[HSE06-D3(BJ)//r2SCAN+rVV10] a-HfO₂ with an OH site density of 6.7 sites/nm², diethylzinc adsorbed, A = 1.19 nm² per cell (remark: not checked against measurements; one patch of a glass that a learned potential made): molecular adsorption energy (negative if bound) = -1.16 eV
[r2SCAN+rVV10] bare tungsten(110), ZrCl4 adsorbed on a full inhibitor layer of butanethiol (bound by BuSH → C4H9S* + ½ H2; 6.1 per nm²), A = 1.48 nm² per cell (remark: not checked against measurements): molecular adsorption energy (negative if bound) = -0.39 eV